Nb12SnSb3 [Pmmm] was studied in DFT-r2SCAN, where its electrons per atom (filled shells, Nb 4d) equals 4.4, its band centre from the Fermi level (filled shells, Nb 4d) equals -1.78 eV, its electrons per atom (filled shells, Sn 5s) equals 1.2, its band centre from the Fermi level (filled shells, Sn 5s) equals -8.30 eV, its electrons per atom (filled shells, Sn 5p) equals 2.9 and its band centre from the Fermi level (filled shells, Sn 5p) equals -3.04 eV. TiNb2Sb [Ama2] was studied in DFT-r2SCAN, where its electrons per atom (filled shells, Ti 3d) equals 2.9, its band centre from the Fermi level (filled shells, Ti 3d) equals -1.35 eV, its electrons per atom (filled shells, Nb 4d) equals 4.5, its band centre from the Fermi level (filled shells, Nb 4d) equals -1.82 eV, its electrons per atom (filled shells, Sb 5s) equals 1.4 and its band centre from the Fermi level (filled shells, Sb 5s) equals -10.57 eV. Within DFT-r2SCAN, Pr3Os [Pnma] is found to have an electrons per atom (filled shells, Pr 5d) of 2.2, a band centre from the Fermi level (filled shells, Pr 5d) of -1.60 eV, an electrons per atom (filled shells, Os 5d) of 7.1 and a band centre from the Fermi level (filled shells, Os 5d) of -1.96 eV. C30H30N8O6 [P-1] was studied in r²SCAN+rVV10, where its electrons per atom (filled shells, N 2p) equals 3.4 and its band centre from the valence band top (filled shells, N 2p) equals -4.33 eV. La2IrGe2 [C2/m] was studied in DFT-r2SCAN, where its electrons per atom (filled shells, Ge 4s) equals 1.4, its band centre from the Fermi level (filled shells, Ge 4s) equals -8.50 eV, its electrons per atom (filled shells, Ge 4p) equals 2.9 and its band centre from the Fermi level (filled shells, Ge 4p) equals -2.48 eV. Within DFT-r2SCAN, Y3AuSn3 [C2/m] is found to have an electrons per atom (filled shells, Sn 5p) of 3.0 and a band centre from the Fermi level (filled shells, Sn 5p) of -2.72 eV. Within DFT-r2SCAN, α-samarium metaborate is found to have an electrons per atom (filled shells, Sm 5d) of 1.1, a band centre from the valence band top (filled shells, Sm 5d) of -3.13 eV, an electrons per atom (filled shells, B 2p) of 1.1, a band centre from the valence band top (filled shells, B 2p) of -5.43 eV, an electrons per atom (filled shells, O 2p) of 4.9 and a band centre from the valence band top (filled shells, O 2p) of -3.18 eV. Ag2PS5 [Cm] was studied in r²SCAN+rVV10, where its electrons per atom (filled shells, Ag 4d) equals 9.7, its band centre from the Fermi level (filled shells, Ag 4d) equals -3.98 eV, its electrons per atom (filled shells, P 3p) equals 2.8, its electrons per atom (filled shells, S 3p) equals 4.4 and its band centre from the Fermi level (filled shells, S 3p) equals -3.63 eV. Within DFT-r2SCAN, Hf2TiNi2Pd2As4 [Pm] is found to have an electrons per atom (filled shells, Hf 5d) of 3.1, a band centre from the Fermi level (filled shells, Hf 5d) of -3.24 eV, an electrons per atom (filled shells, Ti 3d) of 2.9, a band centre from the Fermi level (filled shells, Ti 3d) of -2.36 eV, an electrons per atom (filled shells, Ni 3d) of 8.9 and a band centre from the Fermi level (filled shells, Ni 3d) of -2.29 eV. Ca4GeBr5 [C2/m] was studied in r²SCAN+rVV10, where its electrons per atom (filled shells, Ge 4s) equals 1.7, its band centre from the Fermi level (filled shells, Ge 4s) equals -7.23 eV, its electrons per atom (filled shells, Ge 4p) equals 4.1, its band centre from the Fermi level (filled shells, Ge 4p) equals -0.53 eV, its electrons per atom (filled shells, Br 4p) equals 5.7 and its band centre from the Fermi level (filled shells, Br 4p) equals -4.03 eV. Within DFT-r2SCAN, Pt5B [P21/c] is found to have an electrons per atom (filled shells, Pt 5d) of 9.0, a band centre from the Fermi level (filled shells, Pt 5d) of -3.27 eV, an electrons per atom (filled shells, B 2p) of 2.4 and a band centre from the Fermi level (filled shells, B 2p) of -6.01 eV. FeCoB [Pnma] was studied in DFT-r2SCAN, where its electrons per atom (filled shells, Fe 3d) equals 6.6, its band centre from the Fermi level (filled shells, Fe 3d) equals -3.31 eV, its electrons per atom (filled shells, Co 3d) equals 7.8, its band centre from the Fermi level (filled shells, Co 3d) equals -2.60 eV, its electrons per atom (filled shells, B 2p) equals 2.8 and its band centre from the Fermi level (filled shells, B 2p) equals -4.56 eV. Within DFT-r2SCAN, CaPbGa4O8 [Imm2] is found to have an electrons per atom (filled shells, Pb 6s) of 1.8, a band centre from the valence band top (filled shells, Pb 6s) of -5.49 eV, an electrons per atom (filled shells, Pb 6p) of 0.8, a band centre from the valence band top (filled shells, Pb 6p) of -2.27 eV, an electrons per atom (filled shells, Ga 4s) of 0.5 and a band centre from the valence band top (filled shells, Ga 4s) of -5.19 eV. Within DFT-r2SCAN, ThAg5 [F-43m] is found to have an electrons per atom (filled shells, Th 6d) of 3.1, a band centre from the Fermi level (filled shells, Th 6d) of -2.56 eV, an electrons per atom (filled shells, Th 5f) of 0.5, a band centre from the Fermi level (filled shells, Th 5f) of -2.09 eV, an electrons per atom (filled shells, Ag 4d) of 9.8 and a band centre from the Fermi level (filled shells, Ag 4d) of -5.08 eV. Within DFT-r2SCAN, Na2BiPuS4 [P2/m] is found to have an electrons per atom (filled shells, S 3p) of 4.8 and a band centre from the valence band top (filled shells, S 3p) of -2.74 eV. Ba2MnThSe5 [Cmc21] was studied in r²SCAN+rVV10, where its electrons per atom (filled shells, Ba 5p) equals 6.0, its band centre from the valence band top (filled shells, Ba 5p) equals -12.44 eV, its electrons per atom (filled shells, Mn 3d) equals 5.3, its band centre from the valence band top (filled shells, Mn 3d) equals -2.45 eV, its electrons per atom (filled shells, Th 6d) equals 2.3 and its electrons per atom (filled shells, Th 5f) equals 0.6. Ca7Ni4Si13 [P4/m] was studied in DFT-r2SCAN, where its electrons per atom (filled shells, Ni 3d) equals 8.9, its band centre from the Fermi level (filled shells, Ni 3d) equals -2.53 eV, its electrons per atom (filled shells, Si 3p) equals 3.2 and its band centre from the Fermi level (filled shells, Si 3p) equals -3.02 eV. Au6AlGe2 [C2/m] was studied in DFT-r2SCAN, where its electrons per atom (filled shells, Au 5d) equals 9.7, its band centre from the Fermi level (filled shells, Au 5d) equals -4.81 eV, its electrons per atom (filled shells, Al 3p) equals 2.3, its band centre from the Fermi level (filled shells, Al 3p) equals -4.67 eV, its electrons per atom (filled shells, Ge 4s) equals 1.7 and its band centre from the Fermi level (filled shells, Ge 4s) equals -8.31 eV. Within DFT-r2SCAN, MnPd2Zn [Pmmm] is found to have an electrons per atom (filled shells, Mn 3d) of 5.4, a band centre from the Fermi level (filled shells, Mn 3d) of -3.57 eV, an electrons per atom (filled shells, Pd 4d) of 9.5, a band centre from the Fermi level (filled shells, Pd 4d) of -3.58 eV, an electrons per atom (filled shells, Zn 3d) of 10 and a band centre from the Fermi level (filled shells, Zn 3d) of -7.64 eV. Ti3NiIr2GaAl2 [Amm2] was studied in DFT-r2SCAN, where its electrons per atom (filled shells, Ga 4s) equals 1.2, its band centre from the Fermi level (filled shells, Ga 4s) equals -7.20 eV, its electrons per atom (filled shells, Ga 4p) equals 2.5, its band centre from the Fermi level (filled shells, Ga 4p) equals -3.43 eV, its electrons per atom (filled shells, Al 3p) equals 2.5 and its band centre from the Fermi level (filled shells, Al 3p) equals -3.42 eV. Within DFT-r2SCAN, Ba2BiHfO6 [I4/m] is found to have an electrons per atom (filled shells, Hf 5d) of 1.8, a band centre from the Fermi level (filled shells, Hf 5d) of -4.13 eV, an electrons per atom (filled shells, O 2p) of 5.1 and a band centre from the Fermi level (filled shells, O 2p) of -3.18 eV. Tl2BaCaI6 [R3] was studied in r²SCAN+rVV10, where its electrons per atom (filled shells, Tl 6s) equals 2.0, its band centre from the valence band top (filled shells, Tl 6s) equals -3.82 eV, its electrons per atom (filled shells, Tl 6p) equals 0.9, its electrons per atom (filled shells, Ba 5p) equals 6.0, its band centre from the valence band top (filled shells, Ba 5p) equals -12.53 eV and its electrons per atom (filled shells, I 5p) equals 5.6. Within r²SCAN+rVV10, KNa2Mg2H7 [I4/mmm] is found to have an electrons per atom (filled shells, K 3p) of 6.0, a band centre from the valence band top (filled shells, K 3p) of -12.70 eV, an electrons per atom (filled shells, H 1s) of 1.6 and a band centre from the valence band top (filled shells, H 1s) of -1.78 eV. Within r²SCAN+rVV10, LiTl2PbBr5 [Cmc21] is found to have an electrons per atom (filled shells, Tl 6s) of 2.0, a band centre from the valence band top (filled shells, Tl 6s) of -3.51 eV, an electrons per atom (filled shells, Tl 6p) of 0.8, an electrons per atom (filled shells, Pb 6s) of 2.0, a band centre from the valence band top (filled shells, Pb 6s) of -6.72 eV and an electrons per atom (filled shells, Pb 6p) of 1.4. Within DFT-r2SCAN, Sr2BiV3O11 [P-1] is found to have an electrons per atom (filled shells, Bi 6s) of 1.8, a band centre from the valence band top (filled shells, Bi 6s) of -7.57 eV, an electrons per atom (filled shells, Bi 6p) of 1.2, a band centre from the valence band top (filled shells, Bi 6p) of -3.92 eV, an electrons per atom (filled shells, V 3d) of 2.9 and a band centre from the valence band top (filled shells, V 3d) of -3.31 eV. Within r²SCAN+rVV10, C18H24N2O10S2 [P-1] is found to have an electrons per atom (filled shells, N 2p) of 4.0, a band centre from the valence band top (filled shells, N 2p) of -7.29 eV, an electrons per atom (filled shells, S 3p) of 1.5 and a band centre from the valence band top (filled shells, S 3p) of -6.60 eV. Nb12PdIn3 [Pmmm] was studied in DFT-r2SCAN, where its electrons per atom (filled shells, Nb 4d) equals 4.2, its band centre from the Fermi level (filled shells, Nb 4d) equals -1.86 eV, its electrons per atom (filled shells, Pd 4d) equals 9.0, its band centre from the Fermi level (filled shells, Pd 4d) equals -4.04 eV, its electrons per atom (filled shells, In 5s) equals 1.0 and its band centre from the Fermi level (filled shells, In 5s) equals -6.57 eV. MgPtGa [P63/mmc] was studied in DFT-r2SCAN, where its electrons per atom (filled shells, Pt 5d) equals 9.2, its band centre from the Fermi level (filled shells, Pt 5d) equals -3.63 eV, its electrons per atom (filled shells, Ga 4s) equals 1.4, its band centre from the Fermi level (filled shells, Ga 4s) equals -7.04 eV, its electrons per atom (filled shells, Ga 4p) equals 2.7 and its band centre from the Fermi level (filled shells, Ga 4p) equals -3.72 eV. CaV3(P2O7)2 [P21/c] was studied in r²SCAN+U, where its electrons per atom (filled shells, V 3d) equals 3.5, its band centre from the valence band top (filled shells, V 3d) equals -0.86 eV, its electrons per atom (filled shells, P 3p) equals 1.0, its band centre from the valence band top (filled shells, P 3p) equals -7.98 eV, its electrons per atom (filled shells, O 2p) equals 4.9 and its band centre from the valence band top (filled shells, O 2p) equals -5.84 eV. Within DFT-r2SCAN, LaFe4Ge6 [I-42m] is found to have an electrons per atom (filled shells, La 5d) of 2.4, a band centre from the Fermi level (filled shells, La 5d) of -3.50 eV, an electrons per atom (filled shells, La 4f) of 0.2, a band centre from the Fermi level (filled shells, La 4f) of -1.82 eV, an electrons per atom (filled shells, Fe 3d) of 7.0 and a band centre from the Fermi level (filled shells, Fe 3d) of -2.22 eV. Within DFT-r2SCAN, NbPd5 [Cmmm] is found to have an electrons per atom (filled shells, Nb 4d) of 3.9, a band centre from the Fermi level (filled shells, Nb 4d) of -3.44 eV, an electrons per atom (filled shells, Pd 4d) of 9.2 and a band centre from the Fermi level (filled shells, Pd 4d) of -3.18 eV. Within DFT-r2SCAN, LaHf2N3 [P-3m1] is found to have an electrons per atom (filled shells, La 5d) of 1.9, a band centre from the Fermi level (filled shells, La 5d) of -2.64 eV, an electrons per atom (filled shells, La 4f) of 0.2, a band centre from the Fermi level (filled shells, La 4f) of -2.33 eV, an electrons per atom (filled shells, Hf 5d) of 2.1 and a band centre from the Fermi level (filled shells, Hf 5d) of -4.80 eV.